Relaxed structures from a DFT study of interstitial F at the As core of the 30° Shockley partial in GaAs (F-43m)

They can include metastable forms and reference structures, such as a clean host or a free molecule. Learned potentials proposed many of the starting structures, and made any amorphous part.

The defect in the dipole's cell (As288FGa288, charge +1), relaxed in r2SCAN:
577
Lattice="21.4436 -19.6645 0.9696 20.3312 19.6645 -0.8532 0 0 16.0337" pbc="T T T"
As 12.491 9.402 -0.367
Ga 28.723 10.23 -0.283
As 17.186 6.124 -0.192
As 24.15 6.123 -0.155
Ga 19.505 6.934 -0.158
Ga 26.456 6.939 -0.204
As 19.483 9.392 -0.169
As 26.425 9.39 -0.209
Ga 14.824 10.209 -0.24
Ga 21.799 10.204 -0.162
As 14.853 12.673 -0.209
Ga 24.217 3.67 -0.099
As 21.802 12.662 -0.124
Ga 17.182 13.484 -0.137
Ga 24.112 13.478 -0.15
As 24.134 15.933 -0.069
Ga 15.122 0.37 0.027
Ga 22.029 0.398 0.043
As 17.25 15.944 -0.046
Ga 19.579 16.777 -0.021
Ga 26.865 -2.859 0.236
Ga 12.982 -2.865 0.28
As 31.643 -3.588 0.394
Ga 10.73 -6.29 0.478
Ga 31.624 -6.071 0.493
As 10.761 -3.888 0.492
As 8.392 -7.003 0.6
Ga 6.098 -2.894 0.73
Ga 33.997 -2.812 0.86
As 6.112 -0.424 0.901
Ga 3.883 0.444 0.99
As 41.219 -0.423 1.107
Ga 38.931 0.412 1.169
As 4.214 2.886 1.209
As 34.164 -0.37 1.29
Ga 6.583 3.682 1.266
As 6.637 6.142 1.37
Ga 34.49 3.749 1.508
As 34.529 6.19 1.544
Ga 8.983 6.927 1.549
Ga 11.327 10.249 1.612
As 11.415 2.787 1.661
As 32.192 2.993 1.68
As 13.682 6.122 1.711
Ga 29.909 6.999 1.676
As 29.892 9.437 1.698
As 9.559 -0.633 1.848
Ga 13.726 3.661 1.778
As 27.622 6.136 1.792
Ga 16.008 6.937 1.796
Ga 22.986 6.934 1.849
As 15.996 9.397 1.778
As 22.957 9.388 1.839
Ga 18.319 10.208 1.832
Ga 25.267 10.201 1.804
As 25.26 12.652 1.837
As 18.425 2.853 1.9
As 25.383 2.856 1.909
Ga 20.737 3.666 1.914
Ga 27.681 3.68 1.852
As 20.674 6.121 1.855
As 18.336 12.668 1.87
Ga 20.655 13.485 1.89
As 23.223 -0.42 2.044
As 30.046 -0.41 1.954
Ga 11.781 0.356 1.989
Ga 25.523 0.402 2.008
As 20.706 15.943 1.979
Ga 23.022 16.775 1.962
As 16.253 -0.419 2.082
Ga 18.553 0.401 2.052
As 18.729 -16.788 2.213
Ga 21.041 -15.956 2.176
As 21.047 -3.685 2.186
Ga 16.4 -2.869 2.211
Ga 23.359 -2.872 2.189
As 21.11 -13.501 2.256
Ga 16.501 -12.668 2.316
Ga 23.432 -12.684 2.263
As 16.506 -10.219 2.339
As 23.454 -10.227 2.291
Ga 18.815 -9.405 2.293
Ga 25.78 -9.415 2.333
As 18.794 -6.952 2.273
As 25.771 -6.957 2.305
Ga 14.155 -6.151 2.349
Ga 21.106 -6.139 2.256
As 14.109 -3.702 2.291
As 28.054 -3.68 2.283
Ga 30.374 -2.824 2.321
Ga 28.097 -6.137 2.376
Ga 9.559 -3.021 2.433
Ga 32.17 0.653 2.385
As 30.449 -10.26 2.48
Ga 11.878 -9.438 2.472
As 11.863 -6.999 2.5
As 32.792 -6.937 2.532
Ga 7.232 -6.2 2.62
As 7.247 -3.76 2.679
Ga 35.132 -6.154 2.753
As 35.189 -3.694 2.844
Ga 7.478 0.406 2.789
Ga 37.542 -2.892 2.934
As 2.814 -0.424 2.996
Ga 0.537 0.422 3.05
As 37.788 -0.438 3.156
Ga 35.504 0.366 3.259
As 7.788 2.826 3.265
As 35.616 2.855 3.467
Ga 10.171 3.572 3.591
As 10.161 6.063 3.584
Ga 33.381 6.991 3.568
As 12.491 9.401 3.643
Ga 31.086 3.848 3.694
As 31.052 6.262 3.685
Ga 12.488 6.923 3.69
Ga 28.737 10.228 3.723
As 14.919 2.847 3.829
As 28.843 2.86 3.844
As 17.184 6.122 3.818
Ga 26.463 6.949 3.801
As 19.485 9.393 3.838
As 26.431 9.4 3.798
Ga 14.822 10.214 3.77
Ga 21.802 10.209 3.847
As 14.844 12.68 3.802
As 21.915 2.853 3.928
Ga 17.243 3.664 3.885
Ga 24.218 3.67 3.907
As 24.157 6.125 3.851
Ga 19.504 6.934 3.852
As 21.814 12.668 3.882
Ga 17.174 13.485 3.877
Ga 24.128 13.488 3.858
As 24.179 15.947 3.934
As 19.761 -0.418 4.047
Ga 22.057 0.4 4.034
Ga 28.917 0.379 3.979
As 17.232 15.944 3.975
Ga 19.559 16.774 3.995
As 12.731 -0.437 4.148
As 26.632 -0.422 4.055
Ga 15.051 0.398 4.068
As 22.181 -16.781 4.178
Ga 17.577 -15.963 4.232
Ga 24.513 -15.951 4.187
As 17.578 -3.69 4.209
As 24.535 -3.691 4.217
Ga 19.879 -2.87 4.179
As 17.643 -13.505 4.305
As 24.586 -13.496 4.273
Ga 19.953 -12.683 4.267
Ga 26.922 -12.687 4.333
As 19.97 -10.226 4.295
Ga 22.288 -9.411 4.291
As 15.329 -6.963 4.338
As 22.271 -6.955 4.27
Ga 17.633 -6.142 4.278
Ga 24.592 -6.146 4.294
Ga 12.944 -2.882 4.289
Ga 26.853 -2.867 4.251
As 13.052 -10.24 4.445
As 26.953 -10.224 4.351
Ga 15.352 -9.41 4.354
As 29.3 -6.934 4.406
As 31.66 -3.586 4.399
Ga 29.288 -9.409 4.457
Ga 10.678 -6.143 4.496
Ga 31.63 -6.07 4.498
As 10.643 -3.673 4.517
As 8.385 -6.991 4.609
Ga 6.17 -2.901 4.731
Ga 34.037 -2.849 4.854
As 6.397 -0.438 4.851
Ga 32.253 0.649 4.869
Ga 4.082 0.417 4.955
As 41.147 -0.425 5.143
Ga 38.861 0.415 5.215
As 4.247 2.875 5.207
As 34.377 -0.435 5.286
Ga 6.602 3.675 5.267
As 6.648 6.138 5.368
Ga 34.51 3.754 5.488
As 32.228 2.974 5.645
As 34.537 6.194 5.553
Ga 8.991 6.923 5.552
Ga 11.327 10.251 5.62
As 11.381 2.782 5.699
As 13.673 6.109 5.725
Ga 29.904 7.008 5.715
As 29.891 9.444 5.719
Ga 13.719 3.642 5.802
Ga 27.672 3.685 5.83
As 27.617 6.14 5.8
Ga 16.003 6.93 5.806
As 15.994 9.392 5.784
As 22.959 9.389 5.847
Ga 18.319 10.205 5.839
Ga 25.268 10.2 5.814
As 18.436 2.856 5.906
As 25.376 2.856 5.918
Ga 20.746 3.669 5.921
As 20.679 6.124 5.862
Ga 22.991 6.935 5.855
As 18.34 12.665 5.875
As 25.258 12.65 5.851
Ga 20.66 13.486 5.894
As 16.308 -0.422 6.041
As 30.243 -0.354 5.95
Ga 18.596 0.405 6.029
Ga 25.485 0.401 6.043
As 20.718 15.944 5.976
Ga 23.036 16.782 5.956
As 23.196 -0.422 6.066
As 18.714 -16.786 6.227
Ga 21.031 -15.954 6.19
As 21.043 -3.686 6.199
Ga 16.412 -2.875 6.203
Ga 23.355 -2.874 6.201
Ga 11.623 0.373 6.227
As 21.105 -13.499 6.267
Ga 16.506 -12.665 6.323
Ga 23.426 -12.676 6.275
As 23.455 -10.22 6.3
Ga 18.817 -9.405 6.304
Ga 25.782 -9.407 6.343
As 18.792 -6.952 6.286
As 25.779 -6.947 6.313
Ga 14.165 -6.161 6.344
Ga 21.104 -6.14 6.268
As 14.121 -3.711 6.277
As 28.077 -3.659 6.287
Ga 30.403 -2.787 6.319
As 16.508 -10.217 6.351
Ga 11.88 -9.442 6.45
As 11.869 -7.003 6.447
Ga 28.108 -6.121 6.382
As 30.451 -10.263 6.485
As 32.789 -6.936 6.543
Ga 7.23 -6.206 6.639
Ga 9.529 -3.005 6.636
As 7.227 -3.768 6.726
Ga 35.127 -6.153 6.773
As 35.173 -3.691 6.88
As 2.872 -0.416 6.935
Ga 37.521 -2.881 6.956
Ga 0.584 0.422 7.006
Ga 7.353 0.426 6.976
As 37.701 -0.419 7.212
As 9.526 -0.615 7.256
Ga 35.405 0.442 7.346
As 7.76 2.85 7.294
As 35.598 2.9 7.488
Ga 10.157 3.593 7.63
As 10.155 6.078 7.598
Ga 33.374 6.998 7.576
Ga 31.088 3.731 7.681
As 31.071 6.183 7.684
Ga 12.486 6.928 7.701
As 12.493 9.405 7.65
Ga 28.725 10.232 7.735
As 14.947 2.85 7.84
As 28.815 2.885 7.842
As 17.193 6.132 7.825
Ga 26.458 6.941 7.812
As 19.487 9.396 7.848
As 26.427 9.393 7.808
Ga 14.825 10.211 7.778
As 14.853 12.674 7.808
Ga 29.001 0.44 7.914
As 21.914 2.853 7.94
Ga 17.258 3.678 7.891
Ga 24.219 3.672 7.917
As 24.151 6.125 7.862
Ga 19.512 6.94 7.86
Ga 21.803 10.209 7.855
As 21.807 12.665 7.893
Ga 17.183 13.485 7.879
Ga 24.118 13.483 7.868
As 24.144 15.938 7.947
As 26.701 -0.409 8.031
Ga 15.218 0.409 8.049
As 17.251 15.944 7.97
Ga 19.581 16.777 7.996
As 12.974 -0.457 8.109
As 19.737 -0.416 8.066
Ga 22.034 0.399 8.054
As 22.193 -16.782 8.177
Ga 17.576 -15.957 8.249
Ga 24.525 -15.955 8.186
As 17.566 -3.686 8.221
As 24.544 -3.683 8.223
Ga 19.87 -2.869 8.189
As 17.641 -13.5 8.317
As 24.591 -13.499 8.272
Ga 19.953 -12.681 8.279
Ga 26.927 -12.695 8.336
As 19.974 -10.224 8.304
Ga 22.29 -9.408 8.301
As 22.276 -6.952 8.278
Ga 17.624 -6.14 8.288
Ga 24.597 -6.14 8.301
Ga 12.99 -2.915 8.295
Ga 26.864 -2.858 8.252
As 26.954 -10.229 8.357
Ga 15.341 -9.411 8.363
As 15.317 -6.96 8.351
As 29.295 -6.935 8.414
As 31.642 -3.587 8.411
As 13.031 -10.218 8.457
Ga 29.286 -9.409 8.461
Ga 10.735 -6.294 8.496
Ga 31.624 -6.07 8.509
As 10.758 -3.887 8.51
As 8.395 -7 8.619
Ga 6.109 -2.884 8.749
Ga 33.996 -2.812 8.876
As 6.169 -0.417 8.928
Ga 3.926 0.44 9
As 41.22 -0.423 9.125
Ga 38.931 0.413 9.186
As 4.224 2.886 9.224
As 34.162 -0.369 9.307
Ga 6.591 3.684 9.294
As 6.64 6.145 9.385
Ga 34.489 3.749 9.526
As 34.529 6.19 9.562
Ga 8.983 6.938 9.562
Ga 11.328 10.252 9.629
As 11.43 2.802 9.695
As 32.191 2.993 9.697
As 13.689 6.129 9.73
Ga 29.91 7.002 9.694
As 29.893 9.441 9.716
As 9.616 -0.603 9.783
Ga 13.74 3.67 9.806
As 27.623 6.138 9.809
Ga 16.014 6.943 9.815
As 15.999 9.402 9.795
Ga 18.322 10.212 9.849
Ga 25.272 10.209 9.821
As 18.435 2.858 9.919
As 25.383 2.857 9.926
Ga 20.745 3.672 9.932
Ga 27.681 3.681 9.869
As 20.679 6.126 9.873
Ga 22.991 6.939 9.866
As 22.962 9.394 9.856
As 18.338 12.671 9.887
As 25.268 12.661 9.854
Ga 20.658 13.488 9.906
As 30.044 -0.41 9.971
Ga 25.523 0.403 10.025
As 20.711 15.946 9.994
Ga 23.028 16.779 9.977
As 16.303 -0.415 10.101
As 23.222 -0.418 10.061
Ga 11.812 0.382 10.072
Ga 18.591 0.407 10.068
As 18.729 -16.788 10.23
Ga 21.042 -15.956 10.194
As 21.047 -3.684 10.203
Ga 16.412 -2.869 10.226
Ga 23.36 -2.871 10.206
As 21.11 -13.501 10.273
Ga 16.501 -12.667 10.334
Ga 23.432 -12.683 10.281
As 23.454 -10.226 10.308
Ga 18.816 -9.405 10.31
Ga 25.78 -9.414 10.35
As 18.794 -6.952 10.29
As 25.771 -6.956 10.322
Ga 21.106 -6.138 10.273
As 14.12 -3.705 10.315
As 28.054 -3.679 10.299
Ga 30.374 -2.823 10.338
As 16.507 -10.218 10.357
Ga 14.16 -6.155 10.366
Ga 28.096 -6.136 10.393
Ga 9.571 -2.978 10.449
Ga 32.168 0.653 10.402
As 30.449 -10.252 10.492
Ga 11.878 -9.429 10.493
As 11.862 -6.987 10.525
As 32.793 -6.934 10.548
Ga 7.241 -6.186 10.639
As 7.261 -3.744 10.697
Ga 35.133 -6.153 10.77
Ga 7.568 0.415 10.833
As 35.189 -3.693 10.861
Ga 37.543 -2.892 10.951
As 2.831 -0.421 11.001
Ga 0.55 0.422 11.059
As 37.787 -0.437 11.171
Ga 35.503 0.366 11.275
As 7.806 2.839 11.282
As 35.617 2.855 11.484
Ga 10.176 3.603 11.62
As 10.161 6.087 11.59
Ga 33.381 6.994 11.585
Ga 31.086 3.849 11.711
As 31.052 6.263 11.702
Ga 12.49 6.931 11.707
As 12.494 9.407 11.66
Ga 28.741 10.237 11.74
As 17.19 6.129 11.836
Ga 26.466 6.954 11.818
As 26.435 9.406 11.815
Ga 14.824 10.218 11.787
As 14.845 12.683 11.819
As 14.935 2.855 11.851
As 21.917 2.855 11.947
As 28.843 2.861 11.861
Ga 17.252 3.674 11.904
Ga 24.22 3.673 11.924
As 24.159 6.128 11.869
Ga 19.509 6.94 11.869
As 19.488 9.397 11.855
Ga 21.805 10.212 11.863
As 21.816 12.671 11.899
Ga 17.175 13.487 11.893
Ga 24.13 13.492 11.874
Ga 28.916 0.38 11.996
As 17.233 15.946 11.991
As 24.183 15.951 11.951
Ga 19.561 16.775 12.009
As 19.768 -0.415 12.074
As 26.63 -0.422 12.072
Ga 15.112 0.409 12.082
Ga 22.062 0.402 12.055
As 22.185 -16.781 12.193
Ga 17.577 -15.962 12.249
Ga 24.517 -15.953 12.203
As 17.581 -3.689 12.229
As 24.534 -3.69 12.234
Ga 19.881 -2.868 12.197
As 12.831 -0.424 12.152
As 17.643 -13.504 12.323
As 24.588 -13.497 12.288
Ga 19.954 -12.682 12.284
Ga 26.924 -12.686 12.349
As 19.97 -10.225 12.312
Ga 22.288 -9.41 12.308
As 22.271 -6.954 12.287
Ga 17.634 -6.141 12.295
Ga 24.592 -6.145 12.311
Ga 12.954 -2.865 12.309
Ga 26.853 -2.867 12.269
As 26.954 -10.223 12.367
Ga 15.353 -9.408 12.371
As 15.33 -6.961 12.358
As 29.3 -6.933 12.423
As 31.66 -3.585 12.415
As 13.052 -10.236 12.462
Ga 29.288 -9.407 12.473
Ga 10.678 -6.102 12.519
Ga 31.63 -6.069 12.515
As 10.64 -3.623 12.547
As 8.393 -6.979 12.628
Ga 6.174 -2.891 12.747
F 9.838 0.05 12.704
Ga 34.038 -2.848 12.871
As 6.407 -0.432 12.859
Ga 32.252 0.649 12.886
Ga 4.094 0.414 12.966
As 41.151 -0.424 13.152
Ga 38.863 0.415 13.228
As 4.249 2.874 13.222
As 34.377 -0.435 13.302
Ga 6.604 3.673 13.282
As 6.649 6.137 13.383
Ga 34.51 3.754 13.504
As 34.537 6.194 13.569
Ga 8.991 6.928 13.565
Ga 11.327 10.253 13.637
As 11.37 2.83 13.696
As 32.228 2.974 13.661
As 13.673 6.106 13.74
Ga 29.905 7.01 13.731
As 29.891 9.446 13.735
Ga 13.716 3.636 13.823
Ga 27.673 3.686 13.847
As 27.618 6.141 13.817
Ga 16 6.931 13.823
As 15.994 9.393 13.801
Ga 25.267 10.2 13.83
Ga 11.286 0.384 13.924
As 18.436 2.856 13.926
As 25.376 2.857 13.936
Ga 20.745 3.669 13.94
As 20.679 6.124 13.88
Ga 22.99 6.935 13.872
As 22.958 9.389 13.864
Ga 18.319 10.205 13.856
As 25.256 12.65 13.868
As 18.34 12.665 13.892
Ga 20.659 13.486 13.91
As 30.242 -0.354 13.967
As 20.717 15.945 13.992
Ga 23.034 16.783 13.97
As 16.311 -0.419 14.079
As 23.195 -0.421 14.089
Ga 18.596 0.404 14.058
Ga 25.485 0.402 14.063
As 18.716 -16.786 14.243
Ga 21.032 -15.954 14.205
As 21.043 -3.685 14.218
Ga 16.407 -2.871 14.219
Ga 23.354 -2.873 14.219
As 21.106 -13.499 14.283
Ga 16.507 -12.664 14.34
Ga 23.428 -12.677 14.29
As 23.455 -10.22 14.316
Ga 18.817 -9.403 14.322
As 18.791 -6.95 14.305
As 25.78 -6.947 14.33
Ga 21.103 -6.139 14.285
As 14.117 -3.705 14.301
As 28.078 -3.66 14.304
Ga 30.403 -2.787 14.336
As 16.508 -10.215 14.369
Ga 25.783 -9.407 14.36
Ga 14.164 -6.151 14.363
Ga 28.108 -6.123 14.4
As 30.451 -10.259 14.502
Ga 11.878 -9.433 14.464
As 11.866 -6.993 14.461
As 32.789 -6.934 14.56
Ga 7.227 -6.205 14.655
As 7.221 -3.77 14.742
Ga 9.51 -2.965 14.682
Ga 35.127 -6.152 14.79
As 35.174 -3.69 14.897
As 2.867 -0.414 14.943
Ga 37.522 -2.88 14.972
Ga 0.58 0.422 15.018
Ga 7.324 0.41 14.998
As 37.704 -0.419 15.227
As 7.747 2.838 15.309
As 9.46 -0.606 15.4
Ga 35.407 0.442 15.362
As 35.599 2.9 15.504
Ga 10.139 3.593 15.634
As 10.149 6.077 15.613
Ga 33.374 6.998 15.59
Ga 31.088 3.731 15.697
As 31.071 6.182 15.7
Ga 12.483 6.924 15.714
Ga 29.002 0.44 15.931
As 14.934 2.829 15.856
As 28.816 2.885 15.859
Ga 17.242 3.666 15.906
As 12.856 -0.444 15.992
As 26.702 -0.409 16.049
As 21.912 2.852 15.958
As 19.729 -0.416 16.094
As 22.191 -16.782 16.192
Ga 24.523 -15.955 16.198
As 17.561 -3.683 16.24
As 24.545 -3.684 16.24
Ga 19.866 -2.869 16.208
Ga 17.577 -15.957 16.265
As 17.642 -13.5 16.333
As 24.591 -13.499 16.288
Ga 19.954 -12.681 16.295
As 19.974 -10.224 16.321
Ga 22.291 -9.409 16.318
As 22.277 -6.952 16.295
Ga 17.622 -6.137 16.306
Ga 24.598 -6.14 16.318
Ga 26.929 -12.696 16.351
As 26.955 -10.23 16.374
Ga 15.341 -9.408 16.38
As 15.315 -6.958 16.368
As 29.296 -6.937 16.433
As 13.031 -10.218 16.469
Ga 29.287 -9.412 16.481
